DFT results

With ωB97M-V//ωB97X-D3(BJ), we obtain for dissociative electron attachment to gas-phase CoCl2(AsH3) producing CoCl2⁻ and AsH3 (remark: not checked against measurements) a thermochemical threshold energy at 0 K of -2.04 eV.
Calculations on Be2Nb3 (space group P4/mbm) with r²SCAN + Boltzmann transport (remark: this method missed its lab check; the mean free path is too short for Boltzmann transport to be reliable) yield a phonon-limited resistivity at 673 K (along a) of 116 μΩ cm, a phonon-limited resistivity at 673 K (along c) of 67.6 μΩ cm and a phonon-limited resistivity at 673 K (averaged over directions) of 93.5 μΩ cm.
Calculations on the gas-phase reaction Al(OtBu)3 → Al(OtBu)2 + OtBu with ωB97M-V//PBE0-D3(BJ) (remark: not checked against measurements) yield a bond dissociation enthalpy at 298 K of 500.5 kJ/mol, a Gibbs energy of reaction at 298 K and 1 bar of 437 kJ/mol, a Gibbs energy of reaction at 500 K and 1 bar of 391 kJ/mol and a Gibbs energy of reaction at 700 K and 1 bar of 344 kJ/mol.
With ωB97M-V//ωB97X-D3(BJ), we obtain for e + InHI → I + InH+ + 2e (dissociative ionization, gas phase) (remark: not checked against measurements) a thermochemical threshold energy at 0 K of 9.56 eV.
Calculations on a C atom (in C4F6; bonded to 2 C and F; one of 2 alike) of reacted hexafluorobutadiene (inserted into a surface Ge-Si bond) on H-terminated Si0.5Ge0.5(100)-(2×1) (one H per dimer atom) (coverage 0.82 per nm²) with r²SCAN on r²SCAN+rVV10 geometries (remark: one random arrangement of the alloy; other products may be lower; less sure, as electrons probably drifted into a level that the hole pulls down) yield a Bader charge of C (with the core hole, counting its charge) of -0.50 e and an adsorbate's gain of Bader electrons with the core hole (which overstates the charge transfer) of 0.32.
With PBEsol on HSE06 geometries, we obtain for the Al_Si–Au_Si center in Si (charge +1, spin 1/2, about Cs symmetry, nucleus: Al with 3 Si at 2.42 to 2.44 Å and 1 Au at 2.56 Å, part of the defect, 3.98 Å from the atom with the most spin) a quadrupole coupling eQVzz/h of ²⁷Al of 15.3 MHz and a net spin on the atom (in its Voronoi cell) of 0.019 electrons.
Calculations on off-center C on Al's site in Re2Al (space group I4/mmm) with PBEsol (remark: not checked against measurements) yield a formation energy relative to that of C's most stable site (extreme Re-rich limit, where a native defect costs no energy) of 0.53 eV, a formation energy relative to that of C's most stable site (extreme Al-rich limit, where a native defect costs no energy) of 2.38 eV and a formation energy relative to that of C's most stable site (chemical potentials midway between their two extremes) of 1.45 eV.
With HSE06, we obtain for the As_Si–P_Si center in low quartz (SiO2) (charge +1, spin 1/2, about C1 symmetry, nucleus: As with 4 O at 1.72 to 2.01 Å, part of the defect and with the most spin) (remark: this charge is never the stable one) a quadrupole coupling eQVzz/h of ⁷⁵As of -103 MHz, a field-gradient asymmetry η of 0.17, a net spin on the atom (in its Voronoi cell) of 0.388 electrons, a net s spin on the atom (in its PAW sphere) of 0.184 electrons, a net p spin on the atom (in its PAW sphere) of 0.100 electrons and a net d spin on the atom (in its PAW sphere) of 0.007 electrons.
Calculations on CH3 adsorbed on the (111) face of rhodium with an existing adlayer of 1.3 acac/nm² (1.57 nm² cell, acac: acetylacetonate) with RPBE//rev-vdW-DF2 (remark: the same calculation in rev-vdW-DF2 missed its lab check on clean surfaces) yield an adsorption energy (negative if bound) of -1.33 eV.
With a collision-limit estimate on PBE0-D3(BJ), we obtain for the gas-phase reaction WCl3(OH)3 → WCl2(OH)3 + Cl (remark: not checked against measurements) a log10 of an upper bound on the high-pressure rate constant in s⁻¹ (200 °C) of -9.5, a log10 of an upper bound on the high-pressure rate constant in s⁻¹ (300 °C) of -4.9 and a log10 of an upper bound on the high-pressure rate constant in s⁻¹ (400 °C) of -1.6.
With r²SCAN-D4/SMD//B3LYP-D4, we obtain for the aqueous cleavage of the Si-N bond of SiH2(NH2)-NHSiH3 (a cluster model of hydrogen-rich nitride or polysilazane) by H3PO4 (3 further explicit waters, etchant at 1 mol/L, an alternative to the lowest path found, associative path) (remark: this method missed its lab check; ωB97M-V's Si-N barriers are far below those from measured etch rates) a Gibbs energy barrier at 25 °C (largest rise from the reactants or any minimum reached first) of 29.7 kJ/mol.
With ωB97M-V//ωB97X-D3(BJ), we obtain for the gas-phase dissociative ionization e⁻ + ZnCl(dmp) → Zn(dmp)⁺ + Cl + 2 e⁻ (dmp: 3-dimethylaminopropyl) (remark: not checked against measurements) a thermochemical threshold energy at 0 K of 10.58 eV.
Calculations on Al on Zr's site next to Al on Zr's site in HfZrO4 (space group Pc) (polar orthorhombic phase, Hf and Zr in alternate (001) planes, charge -2, atom: Al with 6 O at 1.90 to 2.15 Å, part of the defect) with HSE06 ΔSCF on r²SCAN geometries (remark: such values missed their lab check, which had only other elements) yield a core-level Al 2p binding-energy shift (relative to Al on Hf's site at charge -1) of -0.23 eV.
Calculations on the dissociation step *Al(C2H5)Cl → *AlCl + *C2H5 on the (110) facet of NiAl terminated by both Al and Ni with optB88-vdW//rev-vdW-DF2 (remark: this method puts whole depositions too far uphill) yield a reaction energy (each species adsorbed separately) of 0.59 eV.
Calculations on the F_i defect in IrO2 (space group P4_2/mnm) (most stable site, F next to 2 Ir and 6 O, F taken from F2 gas) with r2SCAN (remark: not checked against measurements) yield a solution energy (without zero-point energy) of 1.88 eV and a solution energy (with zero-point energy) of 1.93 eV.
Calculations on SiHCl3(a) → SiHCl2(a) + Cl(a) on the Si-terminated (10-12) face of TaSi2 with r²SCAN+rVV10//rev-vdW-DF2 (remark: not checked against measurements) yield a reaction energy (each species adsorbed separately) of -1.08 eV.
Calculations on the reaction Si-F + HCl → Si-Cl + HF of one molecule with one Si-F bond in fluorinated silicate glass (SiOF) containing 7 at.% F (Si36F8O68 cell) (at one 1.58 Å bond picked for a low transition state, with the attacked Si bonded to F at 1.58, O at 1.60, O at 1.61 and O at 1.61 Å, and the leaving F to 1 Si, in the product) with r²SCAN+rVV10 (remark: the glass is a bond-switching model) yield a distance from the attacked Si to the molecule's Cl of 2.02 Å.
With ωB97M-V//ωB97X-D3(BJ), we obtain for the gas-phase dissociation TaCl4(O2CH)⁻ → TaCl4 + O2CH⁻ (remark: not checked against measurements) a dissociation energy at 0 K of 3.35 eV.
Calculations on wurtzite-type ZnO with beryllium substituted on 8.33% of the cation sites ((0001) film at +1% biaxial strain, one quasi-random Zn44Be4O48 cell) with PBEsol (remark: not checked against measurements) yield a static permittivity perpendicular to c (at fixed strain) of 9.87 and a static permittivity along c (at fixed strain) of 10.76.
With r2SCAN, we obtain for the F_O–N_O center in anatase TiO2 (charge 0) (remark: such values missed their lab check) an initial-state O 1s binding-energy shift from the perfect crystal (mean over 2 atoms 2.6 Å from the defect's centre) of -0.04 eV, an initial-state O 1s binding-energy shift from the perfect crystal (mean over 2 atoms 2.7 Å from the defect's centre) of 0.01 eV, an initial-state O 1s binding-energy shift from the perfect crystal (one atom 2.9 Å from the defect's centre) of 0.01 eV, an initial-state O 1s binding-energy shift from the perfect crystal (one atom 3.0 Å from the defect's centre) of 0.17 eV, an initial-state O 1s binding-energy shift from the perfect crystal (one atom 3.3 Å from the defect's centre) of -0.14 eV and an initial-state O 1s binding-energy shift from the perfect crystal (one atom 3.4 Å from the defect's centre) of 0.16 eV.
Calculations on gaseous GaF2I with RPBE//r²SCAN+rVV10 (remark: only r2SCAN+rVV10 has a lab check's verdict) yield a dimerisation energy (per dimer, negative if bound) of -1.05 eV.
With B2GP-PLYP-D3(BJ)//ωB97X-D3(BJ), we obtain for gaseous PHMe2 (name: dimethylphosphine) (remark: not checked against measurements) an adiabatic ionization energy of 8.17 eV.
With r²SCAN+rVV10, we obtain for a free-standing (100) slab of polar orthorhombic (Pca21) ZrO2 with 6 cation layers (polar axis c, with 2 × (O replaced by 2 F) on each face per 26 Å² cell) (remark: not checked against measurements) a spacing between cation layers 1 and 2 (counted from the surface, mean of both faces) of 2.662 Å, a spacing between cation layers 2 and 3 (counted from the surface, mean of both faces) of 2.636 Å and a spacing between cation layers 3 and 4 (counted from the surface, mean of both faces) of 2.636 Å.
With rev-vdW-DF2, we obtain for a single-atom Ti adsorbate on the S face of unsupported Janus 2H WSSe monolayer (remark: not checked against measurements) a formation energy when neutral (from hcp Ti) of 2.12 eV.
Calculations on the V_Ga defect in GaAs (charge 0, spin 3/2, about C3v symmetry, nucleus: As with 3 Ga at 2.46 Å, with the most spin) with r²SCAN on HSE06 geometries (remark: rough, as it's sensitive to the k-mesh) yield a quadrupole coupling eQVzz/h of ⁷⁵As of 102 MHz.
Calculations on an In atom (bonded to 5 O and 1 H; to 6 O without the defect; 1.92 Å from the defect) at an O vacancy holding one H (charge +1; as H on metal; the missing O was bonded to 3 In and 1 Zn; nearest metals Zn at 2.0 Å, In at 2.0 Å, In at 2.7 Å, In at 3.1 Å and Ga at 3.3 Å) in a-InGaZnO4 model prepared by cooling at 3 K/ps with r2SCAN (remark: not checked against measurements; a learned potential made the glass; without the cell's charged background, about 0.2 eV higher per unit of positive charge; with the core hole its sign may differ) yield an initial-state In 1s binding-energy shift (relative to its element's mean in the defect-free film) of 0.39 eV and an initial-state In 1s binding-energy shift (relative to the same atom without the defect) of 0.35 eV.
With PBEsol, we obtain for tetragonal P42/nmc HfO2 with Ba substituting 6.25% of the cation sites and charge-compensating vacancies on 3.12% of the O sites (stress-free, one quasi-random Hf30Ba2O62 cell) (remark: not checked against measurements; the tetragonal cell is distorted, and is tetragonal only on average) a calculated band gap (counting any defect levels) of 4.19 eV.
With binary-encounter-Bethe (BEB) theory on Hartree-Fock orbitals with an ωB97M-V threshold, we obtain for gaseous BBr3(NCMe) (name: (acetonitrile)tribromoboron) (remark: not checked against measurements) a peak total electron-impact ionization cross section of 20.0 Å² and an electron energy at the peak of the ionization cross section of 65 eV.
With HSE06 on r²SCAN geometries, we obtain for an H atom (neighbours Zn at 1.64 Å (which has 3 O), Zn at 1.75 Å (3 O); nearest O at 2.64 and 2.97 Å) at an O vacancy holding one H (charge +1; as H on metal; the missing O was bonded to 4 Zn; nearest metals Zn at 1.7 Å, Zn at 2.0 Å, Zn at 2.4 Å, Zn at 2.6 Å and Zn at 3.4 Å) in amorphous oxide of In and Zn in the atomic ratio 1:3 (remark: such values missed their lab check, which had only other elements; a learned potential made the glass; includes a lasting rearrangement of the glass) a quadrupole coupling C_Q of ²H of 0.047 MHz and a field-gradient asymmetry η of 0.73.
Calculations on the reaction HCN* → CN* + H* on Si-terminated C54-TiSi2(111) with harmonic transition-state theory on rev-vdW-DF2 (remark: this method missed its lab check on barriers) yield a log10 of the forward rate constant in s⁻¹ (200 °C) of 0.2, a log10 of the forward rate constant in s⁻¹ (300 °C) of 2.5, a log10 of the forward rate constant in s⁻¹ (400 °C) of 4.2 and a log10 of the reaction probability per collision from the gas (300 °C) of -0.6.
Calculations on N in place of one Si atom 4.5 Å below the Mo/Si-terminated tetragonal MoSi2(110) surface (N relaxes off the site) with rev-vdW-DF2 yield a height of N above the clean surface's top atoms of -4.58 Å, a displacement of N from the lattice site of 0.91 Å, a distance from N to the nearest Si of 1.84 Å, a distance from N to the nearest Mo of 2.22 Å, a Bader charge of N of -1.53 e and a largest displacement of a host atom of 0.15 Å.
Calculations on O on P's site in zinc-blende InP (space group F-43m) (charge -1, no free-carrier scattering, 1e20 defects/cm³) with PBEsol (partly with r²SCAN force constants) + T-matrix and Boltzmann transport (remark: the same calculation in r2SCAN missed its lab check on dopants that give free carriers; the defect's scattering is probably a little low; from a small supercell, whose images affect the defect strongly) yield a mean phonon-defect scattering rate (0.5 THz) of 0.12 ns⁻¹, a mean phonon-defect scattering rate (1 THz) of 3.4 ns⁻¹, a mean phonon-defect scattering rate (1.5 THz) of 49 ns⁻¹, a mean phonon-defect scattering rate (2 THz) of 56 ns⁻¹ and a mean phonon-defect scattering rate (3 THz) of 1.9 ns⁻¹.